| compound | symmetry | case | functional | remark | result |
|---|---|---|---|---|---|
| hexagonal tungsten bronze-type aluminum fluoride | - | O replacing F (O_{F}), Wyckoff 4c, x = 0, y = 0.03, z = 0.25 | r2SCAN with HSE06 band edges | - | unpaired electron number in the q = +1 state 2; unpaired electron number in the q = 0 state 1; unpaired electron number in the q = -1 state 0.00 |
| DyPSe₃S | P-1 | Br replacing Se (Br_{Se}), lattice site 2i, frac. coords [0.43, 0.26, 0.38] | HSE06 | 4f levels left out | transition level ε(+/0) measured from the VBM 1.30 eV; transition level ε(+/0) measured down from the CBM 0.83 eV; transition level ε(0/-) measured from the VBM 1.35 eV; transition level ε(0/-) measured down from the CBM 0.77 eV |
| CuGeF₆ | P-1 | (1 0 -1) slab, F termination above 2 F, from the bulk band edges | HSE06 | - | valence band maximum below the vacuum level 10.24 eV |
| CaTaO2N | Pmc21 | (100) surface, ending in CaO over N, from the bulk band edges | HSE06 | - | electron affinity 0.81 eV |
| LaRh₃ | R-3m | (01-12) slab, 3 Rh termination above La | r2SCAN | - | γ_surf 1.70 J/m2 |
| defect chalcopyrite zinc gallium selenide | I-4 | F replacing Se (F_{Se}), at the allowed chemical potentials that minimize its formation energy | r2SCAN with HSE06 band edges | further charges may be stable | defect formation energy E^f for a mid-gap Fermi level 1.22 eV |
| BaSrO2 | R-3m | K on Ba's site | r2SCAN with HSE06 band edges | further charges may be stable | no-phonon line energy for electron trapping by the defect in charge state 0 3.35 eV |
| Sr₄Nb₂O₉ | C2/c | - | r2SCAN | - | distance to the convex hull 6 meV/atom; cohesion energy 6.22 eV per atom; mass per unit volume 5.24 g/cm^3 |
| Sc₂CuAu₃ | P4mm | (1 0 0) slab, half a layer of ScAu₂ termination above ScCuAu | r2SCAN | - | γ_surf 1.68 J/m2 |
| Ag2IrCl6 | R-3 | - | r2SCAN+rVV10 | - | cell volume per atom 22.2 Å^3/atom |
| germanium disulfide (GeS₂) | I-42d | vacant S site (Va_{S}), at the allowed chemical potentials that minimize its formation energy | r2SCAN with HSE06 band edges | - | defect formation energy E^f for a mid-gap Fermi level 0.98 eV |
| Pa₃Rh₃Sb₄ | I-43d | Te replacing Sb (Te_{Sb}), at the allowed chemical potentials that minimize its formation energy | r2SCAN with HSE06 band edges | further charges may be stable | formation energy (charge +1, Fermi level at VBM) -0.47 eV; formation energy (charge 0, Fermi level at VBM) 0.42 eV |
| Mg₅ZnO₆ | C2/m | O interstitial (Oᵢ) | HSE06 | - | transition level ε(+/0) measured from the VBM 0.23 eV; transition level ε(+/0) measured down from the CBM 5.27 eV; transition level ε(0/2-) measured from the VBM 4.38 eV; transition level ε(0/2-) measured down from the CBM 1.12 eV |
| ordered Cd₀.₅Zn₀.₅Se | I-42d | Se interstitial (Seᵢ) | HSE06 | - | transition level ε(2+/+) measured from the VBM 0.28 eV; transition level ε(2+/+) measured down from the CBM 1.63 eV; transition level ε(+/0) measured from the VBM 0.40 eV; transition level ε(+/0) measured down from the CBM 1.51 eV |
| Tb₄Sb₃ | I-43d | dilute Al solute | r2SCAN+rVV10 | it replaces Sb; with a chemical potential of -2.51 eV for the replaced atom | enthalpy of dissolution of the solute from its elemental form -0.48 eV |
| ZrGeSeS₃ | Cmc2₁ | - | HSE06 | - | theoretical electronic band gap of a single layer 1.59 eV |